LDA predicts that the neutral zinc vacancy (VZn) (next to 4 Cu, 2 Rh and 6 Zn) in RhCu2Zn5 (space group No. 12) (32-atom cell, μ_i = μ_i(pure element)) (remark: doubtful: it includes the strain energy of another functional's geometry) has a formation energy of 2.0 eV.
r2SCAN predicts that a neutral Au vacancy in Mg2Pt5Au (space group Pbam) (32-atom cell, from the pure elements) has a formation energy of 1.3 eV.
r2SCAN predicts that the neutral tungsten vacancy (Vac(W)) in V3WAl2C2 (space group No. 156) (32-atom cell, μ_i = μ_i(pure element)) has a formation energy of 1.8 eV.
HSE06 predicts that the neutral hydrogen interstitial (H(i)) in BaOsCoO6 (space group No. 149) (27-atom cell, μ_i = μ_i(pure element)) (remark: doubtful: it includes the strain energy of another functional's geometry) has a formation energy of -1.0 eV.
OFR2 predicts that the neutral niobium vacancy (VNb) (site 3 of 3) in TiNb2N3 (space group No. 187) (48-atom cell, μ_i = μ_i(pure element)) (remark: doubtful: it includes the strain energy of another functional's geometry) has a formation energy of 3.4 eV.
vdW-DF2 gives a neutral Ge vacancy (site 5 of 9) in SnGe9Si6 (space group R3m) (48-atom cell, from the pure elements) (remark: doubtful: it includes the strain energy of another functional's geometry) a formation energy of 1.0 eV.
BEEF-vdW predicts that the neutral niobium vacancy (VNb) (site 4 of 4) in Nb2MoAlC2 (space group No. 156) (48-atom cell, μ_i = μ_i(pure element)) (remark: doubtful: it includes the strain energy of another functional's geometry) has a formation energy of 5.0 eV.
r2SCAN+SOC predicts that the neutral phosphorus vacancy (VP) in Ti4C2SbP (space group No. 187) (32-atom cell, μ_i = μ_i(pure element)) has a formation energy of 2.7 eV.
SOGGA gives a neutral antimony-on-arsenic antisite (SbAs) in In4PAs2Sb (space group No. 111) (32-atom cell, μ_i = μ_i(pure element)) (remark: doubtful: it includes the strain energy of another functional's geometry) a formation energy of 0.2 eV.
r2SCAN predicts that a neutral Ti vacancy (14-fold site) in Ti3Fe4Ga (space group P4/mmm) (32-atom cell, from the pure elements) (remark: doubtful: it includes the strain energy of another functional's geometry) has a formation energy of 3.8 eV.
r2SCAN+SOC predicts that the neutral tellurium vacancy (VTe) (site 2 of 2) in Zn5S2SeTe2 (space group No. 160) (40-atom cell, μ_i = μ_i(pure element)) (remark: doubtful: it includes the strain energy of another functional's geometry) has a formation energy of 3.0 eV.
HSE06 predicts that a neutral palladium-on-copper antisite (PdCu) (site 2 of 2) in Y5PdCu4 (space group No. 123) (40-atom cell, μ_i = μ_i(pure element)) (remark: doubtful: it includes the strain energy of another functional's geometry) has a formation energy of -1.6 eV.
HSE06 gives a neutral sulfur-on-copper antisite (SCu) in Cu3PS4 (space group No. 215) (32-atom cell, μ_i = μ_i(pure element)) (remark: doubtful: it includes the strain energy of another functional's geometry) a formation energy of 3.1 eV.
HSE06 predicts that a neutral Au-on-Sb antisite (site 3 of 3) in La2Rh3AuSb4 (space group P-4m2) (30-atom cell, from the pure elements) (remark: doubtful: it includes the strain energy of another functional's geometry) has a formation energy of 1.9 eV.
r2SCAN-L predicts that a neutral thallium-on-actinium antisite (TlAc) in AcYTl2Se4 (space group No. 10) (32-atom cell, μ_i = μ_i(pure element)) (remark: doubtful: it includes the strain energy of another functional's geometry) has a formation energy of 5.4 eV.
OFR2 predicts that a neutral Ge vacancy in Sc3Ag4Ge2 (space group P31m) (27-atom cell, from the pure elements) (remark: doubtful: it includes the strain energy of another functional's geometry) has a formation energy of 2.5 eV.
r2SCAN gives the neutral oxygen interstitial (O(i)) in VIr7 (space group No. 225) (32-atom supercell, Ir-rich conditions) (remark: doubtful) a formation energy of 0.6 eV.
HSE06 gives the neutral tellurium vacancy (VTe) (site 1 of 2) in Pb8S3SeTe4 (space group No. 166) (32-atom cell, μ_i = μ_i(pure element)) a formation energy of 2.2 eV.
optB88-vdW gives a neutral hafnium-on-palladium antisite (HfPd) (site 2 of 5) in HfMnPd14 (space group No. 123) (32-atom cell, μ_i = μ_i(pure element)) (remark: doubtful: it includes the strain energy of another functional's geometry) a formation energy of -3.0 eV.
PBEsol predicts that the neutral titanium vacancy (VTi) (6-fold site) in Ti3InN2 (space group No. 194) (48-atom cell, μ_i = μ_i(pure element)) has a formation energy of 3.7 eV.
HSE06 predicts that the neutral silicon vacancy (VSi) (site 1 of 4) in Ge3Si7 (space group No. 119) (50-atom supercell, Si-rich conditions) (remark: doubtful: it includes the strain energy of another functional's geometry) has a formation energy of 4.5 eV.
PBEsol gives the neutral aluminum vacancy (VAl) (site 1 of 2) in Ga2Al2BAs5 (space group No. 8) (30-atom cell, μ_i = μ_i(pure element)) a formation energy of 3.3 eV.
OFR2 predicts that a neutral In-on-Sc antisite in Sc3Pd2In3 (space group P-62m) (24-atom cell, from the pure elements) (remark: doubtful: it includes the strain energy of another functional's geometry) has a formation energy of 1.4 eV.
LDA gives the neutral phosphorus vacancy (VP) (site 4 of 4) in In7P4Sb3 (space group No. 1) (28-atom cell, μ_i = μ_i(pure element)) (remark: doubtful: it includes the strain energy of another functional's geometry) a formation energy of 2.4 eV.